Simulation summary

ordered Hf₀.₅Zr₀.₅O₂ in Pc, #7, hafnium-site strontium next to a vacant oxygen site (Sr_{Hf}–Vac_{O}), polar orthorhombic phase, Hf and Zr in alternate (001) planes, charge +1, spin 1/2, on the O site with 2 Hf and 1 Zr at a mean 2.11 Å, about C1 symmetry, nucleus: O with 2 Hf at 2.11 to 2.18 Å, 1 O at 2.20 Å and 1 Zr at 2.21 Å, 2.2 Å from the atom with the most spin | PBEsol on HSE06 geometries (remark: this charge is never the stable one) | isotropic part of the ¹⁷O hyperfine tensor -39.3 MHz | ¹⁷O dipolar hyperfine coupling T (A∥ = a_iso + 2T) -67.4 MHz | eQV_zz/h at the ¹⁷O nucleus -6.22 MHz | ∫(ρ↑ − ρ↓) dV over the atom's Voronoi cell 0.436 electrons
monoclinic gallium(III) oxide, gallium-site calcium next to gallium-site zinc (Ca_{Ga}–Zn_{Ga}), charge -1, spin 1/2, on the Ga site with 4 O at a mean 1.84 Å and the Ga site with 6 O at a mean 2.00 Å, about C1 symmetry, nucleus: O with 3 Ga at 1.86 to 1.98 Å, 2.98 Å from the atom with the most spin | PBEsol on HSE06 geometries | isotropic part of the ¹⁷O hyperfine tensor -0.58 MHz | ¹⁷O dipolar hyperfine coupling T (A∥ = a_iso + 2T) -5.92 MHz | eQV_zz/h at the ¹⁷O nucleus 5.49 MHz | ∫(ρ↑ − ρ↓) dV over the atom's Voronoi cell 0.035 electrons
MgO in Fm-3m, B on Mg's site next to a vacancy of O, charge 0, spin 1/2, about Cs symmetry, nucleus: O with 1 B at 1.50 Å and 5 Mg at 2.09 to 2.40 Å, 1.5 Å from the atom with the most spin, mean of 2 alike | PBEsol on HSE06 geometries | isotropic part of the ¹⁷O hyperfine tensor -21.5 MHz | ¹⁷O dipolar hyperfine coupling T (A∥ = a_iso + 2T) -5.58 MHz | eQV_zz/h at the ¹⁷O nucleus -3.84 MHz | ∫(ρ↑ − ρ↓) dV over the atom's Voronoi cell 0.030 electrons
cubic Y2O3 in Ia-3, Hf on Y's site next to N on O's site, charge -1, spin 1/2, on the Y site with 6 O at a mean 2.28 Å, about C1 symmetry, nucleus: O with 4 Y at 2.22 to 2.29 Å, 4.16 Å from the atom with the most spin | r2SCAN on HSE06 geometries (remark: in a test radical the isotropic part was over 25% off the all-electron value) | isotropic part of the ¹⁷O hyperfine tensor -18.1 MHz | ¹⁷O dipolar hyperfine coupling T (A∥ = a_iso + 2T) -3.79 MHz
baddeleyite (zirconium dioxide), zirconium-site calcium next to zirconium-site silicon (Ca_{Zr}–Si_{Zr}), charge -1, spin 1/2, about C1 symmetry, nucleus: O with 3 Zr at 2.03 to 2.14 Å, 2.73 Å from the atom with the most spin | DD-PBE0 on HSE06 geometries (remark: this charge is never the stable one) | isotropic part of the ¹⁷O hyperfine tensor -5.78 MHz | ¹⁷O dipolar hyperfine coupling T (A∥ = a_iso + 2T) -4.95 MHz | eQV_zz/h at the ¹⁷O nucleus -0.49 MHz | ∫(ρ↑ − ρ↓) dV over the atom's Voronoi cell 0.028 electrons
m-hafnia, hafnium-site rhodium (Rh_{Hf}), charge 0, spin 1/2, about C1 symmetry, nucleus: O with 3 Hf at 2.08 to 2.13 Å, 2.67 Å from the atom with the most spin | HSE06 | isotropic part of the ¹⁷O hyperfine tensor -19.5 MHz | ¹⁷O dipolar hyperfine coupling T (A∥ = a_iso + 2T) -10.4 MHz | eQV_zz/h at the ¹⁷O nucleus 1.06 MHz | η_EFG 0.59 | ∫(ρ↑ − ρ↓) dV over the atom's Voronoi cell 0.062 electrons | PAW-sphere s spin population of the atom 0.003 electrons
α-aluminum oxide in R3̄c, #167, aluminum-site magnesium next to copper in an interstitial position (Mg_{Al}–Cuᵢ), charge -1, spin 1/2, about C3 symmetry, nucleus: O with 4 Al at 1.85 to 1.98 Å, 3.39 Å from the atom with the most spin, mean of 3 alike | r2SCAN on HSE06 geometries (remark: this charge is never the stable one; in a test radical the isotropic part was over 25% off the all-electron value) | isotropic part of the ¹⁷O hyperfine tensor -7.33 MHz | ¹⁷O dipolar hyperfine coupling T (A∥ = a_iso + 2T) -0.46 MHz
alpha-quartz silicon dioxide in P3₂21, #154, oxygen-site carbon next to sodium in an interstitial position (C_{O}–Naᵢ), charge 0, spin 1/2, about C1 symmetry, nucleus: O with 2 Si at 1.60 Å, 2.79 Å from the atom with the most spin | PBEsol on HSE06 geometries | isotropic part of the ¹⁷O hyperfine tensor -3.62 MHz | ¹⁷O dipolar hyperfine coupling T (A∥ = a_iso + 2T) -4.01 MHz | eQV_zz/h at the ¹⁷O nucleus -5.41 MHz | ∫(ρ↑ − ρ↓) dV over the atom's Voronoi cell 0.024 electrons